First-principles data

With HISS, we obtain for interstitial H near the interface of amorphous HfO2 on amorphous In3GaZn2O8 (6.3 Å into the amorphous In3GaZn2O8 from interface 1, bonded to 1 O at charge +1, bonded to 2 In at charge -1) (remark: one site in one model; shallow levels aren't counted) a most stable charge state over the full EF range of the a-In3GaZn2O8 bandgap of 1 e.

With TASK, we obtain for Sn on In's site with added H near the interface of amorphous Al2O3 on amorphous In3GaZn2O8 (0.0 Å into the amorphous Al2O3 from interface 1) (remark: one site in one model; shallow levels aren't counted) a most stable charge state over the full EF range of the a-In3GaZn2O8 bandgap of 2 e.